Computed values

1. Sb2Se2Te, neutral missing Se atom (V_Se) in a sheet, simulation box of 35 atoms: HSE06@PBE CBM depth below vacuum 4.38 eV